| Formula | Symmetry | Case | Theory | Remark | Energy of formation [eV per atom] | measured |
|---|---|---|---|---|---|---|
| ordered AgMg2GaSe1.5S2.5 | P1 | - | r²SCAN | - | -1.09 | - |
| GaScAl2O6 | R3 | - | PBE | doubtful: it includes the strain energy of another functional's geometry | -2.80 | - |
| NiPtS2 | R3m | - | rev-vdW-DF2 | - | -0.32 | - |
| PbSiGe2 | P3m1 | - | LDA | doubtful: it includes the strain energy of another functional's geometry | 0.29 | - |
| AuCo3Th2 | P-6m2 | - | r²SCAN | - | -0.14 | - |
| ordered Cd0.5Mg0.5Al2O4 | F-43m | - | r²SCAN+D3(BJ) | doubtful: it includes the strain energy of another functional's geometry | -2.96 | - |
| Si5Ge11 | Pm | - | PBEsol | - | 0.02 | - |
| Al5V2 | P4/mbm | - | PBE | doubtful: it includes the strain energy of another functional's geometry | -0.20 | - |
| InTi | P-6m2 | - | PBE | - | -0.02 | - |
| claudetite (As2O3) | P21/c | - | LDA | doubtful: it includes the strain energy of another functional's geometry | -1.45 | formation enthalpy = -664 kJ/mol, or -1.376 eV/atom (claudetite, 298.15 K) |
| AlBi2ScO6 | R3 | - | r²SCAN | doubtful: it includes the strain energy of another functional's geometry | -2.45 | - |
| SnSi3 | Fmm2 | - | PET-MAD-S 1.6 (machine-learned potential) | - | 0.22 | - |
| ordered In0.5Ga0.5Se0.5Te0.5 | P3m1 | free-standing 2D crystal, 1 monolayer | LDA | - | -0.36 | - |
| TiPtSi2 | Pmn21 | - | PBEsol | - | -0.66 | - |
| InSbTe3 | R3m | - | rev-vdW-DF2 | doubtful: it includes the strain energy of another functional's geometry | -0.18 | - |
| K4Br3Cl | Im-3m | - | PBEsol | - | -1.83 | - |
| C14 Laves phase Co2Ta | - | - | PET-OMat-S (machine-learned potential) | - | -0.22 | - |
| CdLi3 | Pm-3m | - | MACE-MPA-0 (machine-learned potential) | - | -0.17 | - |
| MgGeO3 | Cm | - | PBE+D3(BJ) | doubtful: it includes the strain energy of another functional's geometry | -2.01 | MgGeO3 (phase not stated): formation enthalpy = -1208.3 kJ/mol (298 K) |
| ScGa3Al4N8 | R-3m | - | PBEsol | doubtful: it includes the strain energy of another functional's geometry | -1.00 | - |
| ordered Mg0.5Zn0.5F2 | I41md | - | SevenNet-l3i5 (machine-learned potential) | - | -2.96 | - |
| K2WBr6 | Fm-3m | - | PBEsol | doubtful: it includes the strain energy of another functional's geometry | -1.13 | K2WBr6 (phase not stated): formation enthalpy = -1085 kJ/mol (single crystal, 298 K) |
| Al2GeSiO7 | Cm | - | PBEsol | - | -2.60 | - |
| rock-salt lutetium monoselenide | Fm-3m | - | PBEsol | - | -1.67 | - |